Computed values

crystal & space group & system & measured & functional & remark & result \\
\hline
TlSe-type thallium indium ditelluride & #140 & (1 0 1) slab, 5.4 Å thick & - & DFT (LDA) & - & surface energy 0.29 J/m² \\
zinc-blende Si0.5Ge0.5 & - & (1 1 0) slab, H-passivated thin film, t = 9.9 Å & Si0.5Ge0.5 (alloy, amorphous): optical gap 1.43 eV (film, hydrogenated a-Si,Ge:H, about 50 at.% Ge, magnetron sputtered, Tauc plot) & DFT-HSE06 & - & calculated band gap 1.76 eV \\
tetragonal ordered In0.2Al0.8 & #139 & (1 1 0) slab, 6.3 Å thick & - & DFT-PBE & - & work function 4.28 eV \\
B3 aluminum arsenide & - & (1 1 0) slab, 4.1 Å thick & - & DFT-PBE & - & surface energy 0.57 J/m² \\
hexagonal ordered W0.25Mo0.75Se0.5Te1.5 & #187 & bromine at the selenium position (Br_Se), 1/6 substitution & - & rev-vdW-DF2 & doubtful & net spin moment of the cell 0.358 μB; largest spin moment on one atom 0.079 μB \\
4H-cadmium iodide & - & two-dimensional (2D) nanosheet, 1-layer & - & r2SCAN+D4 & - & electron affinity 3.74 eV \\
CdZnTe2 & Pmn21 & (100) surface, 4.5 Å film & - & PBE0@PBE & - & calculated smallest direct gap 3.873 eV \\
NiAs-type magnesium telluride & - & selenium at the tellurium position (Se_Te), 1/24 substitution & - & DFT-r2SCAN & - & lattice constant a 4.194 Å; lattice constant c 6.849 Å; mean distance from the doped site to its 6 nearest neighbours 2.849 Å; change in volume per atom -0.874 % \\
orthorhombic ordered Hf0.5Ti0.5N & #59 & (0 1 0) slab, 4.4 Å thick & - & PET-OMAD-S (machine-learned potential) & - & surface energy 1.40 J/m² \\
hexagonal lithium nitride & #191 & (11-20) slab, 12.6 Å thick & - & DFT-PBEsol & - & mean distance to the nearest neighbour 1.947 Å; distance between the film's outermost nuclei 11.04 Å; shortest distance between two atoms 1.877 Å \\
tetragonal rutile vanadium dioxide & - & (1 0 0) slab, 9.1 Å thick & - & DFT (LDA) & - & density of states within about 0.2 eV of the Fermi level 0.533 states/eV per atom; spin polarisation near the Fermi level 41.42 %; largest spin moment on one atom 1.211 μB \\
In4AlP3As2 & R3m & - & - & DFT-PBE & - & calculated band gap 0.43 eV \\
monoclinic ScBi2SbTe6 & #8 & neutral tellurium vacancy (V_Te) (site 2 of 6), 30-atom simulation cell, with respect to the elemental phases & - & DFT (LDA) & doubtful: it includes the strain energy of another functional's geometry & formation energy 1.96 eV \\
WMoO4 & P-6m2 & Cl substituting for O (next to 3 W), 6.25% Cl & - & PBE+D3(BJ) & - & lattice constant a 2.836 Å; lattice constant c 10.41 Å; mean distance from the doped site to its 3 nearest neighbours 2.471 Å; change in volume per atom 5.496 % \\
monoclinic ordered Sn0.5Ge0.5Se2 & #10 & - & - & PBE+D3(BJ) & - & volume 23.8 Å³ per atom \\
trigonal SnSi2 & #156 & (11-20) slab, H-passivated thin film, t = 6.2 Å & - & r2SCAN+D3(BJ) & - & ionization potential 4.91 eV \\
CdHgTe2 & P-4m2 & - & - & DFT-HSE06 & - & calculated band gap 0.59 eV \\
monoclinic Cd6Te3SSe2 & #8 & - & - & DFT-PBE & - & longitudinal speed of sound in a polycrystal 3.304 km/s; transverse speed of sound in a polycrystal 1.613 km/s; elastic Debye temperature 169.6 K \\
ordered AlTe0.5Se0.25S0.25 & - & two-dimensional (2D) nanosheet & - & DFT-PBE & - & ionization potential 5.71 eV \\
anti-CdI2-type Ti2O & P-3m1 & - & - & DFT-PBE & - & formation energy -1.80 eV per atom \\
rhombohedral CaGa2As2 & #166 & (11-20) slab, 8.1 Å thick & - & PW91 & - & electron affinity 3.53 eV \\
chalcopyrite cadmium silicon arsenide & - & - & - & DFT-r2SCAN & - & volume 23.9 Å³ per atom \\
rhombohedral ordered In0.4Ga0.2Al0.4Sb & #160 & (11-20) slab, 4.5 Å thick & - & PET-MAD-S 1.6 (machine-learned potential) & - & surface energy 0.46 J/m² \\
monoclinic CoPdGe2 & #4 & (1 0 0) slab, 4.8 Å thick & - & DFT-PBE & - & density of states within about 0.2 eV of the Fermi level 0.822 states/eV per atom \\
trigonal Sn3STe2 & #164 & - & - & DFT (LDA) & - & calculated band gap 0.00 eV \\
tetragonal ordered Ba0.5Sr0.5TiO3 & #123 & - & - & DFT-PBEsol & - & volume 12.2 Å³ per atom \\
wurtzite silicon carbide & - & (10-10) slab, H-passivated thin film, t = 21.4 Å & - & HSE06@PBE & - & electron affinity 2.08 eV \\
HfZr3O8 & P-42m & neutral Zr interstitial, 24-atom cell & - & HSE06@PBE & - & calculated widest gap near the Fermi level 3.093 eV; calculated gap between filled and empty levels 1.745 eV \\
monoclinic yttrium oxide & - & (1 0 0) slab, 4.5 Å thick & Y2O3 (Ia-3): electron affinity 1.84 eV & DFT-r2SCAN & - & electron affinity 1.64 eV \\
monoclinic ordered Hf0.6Zr0.4S2 & #12 & two-dimensional (2D) nanosheet, 2L & - & rSCAN & - & electron affinity 5.36 eV \\
orthorhombic YRe2SiC & #63 & - & - & PW91 & - & density of states within about 0.4 eV of the Fermi level 0.511 states/eV per atom \\
Ti2PtNiSi2 & Pmc21 & (010) surface, 21.7 Å film & - & DFT-PBE & - & surface energy 2.41 J/m² \\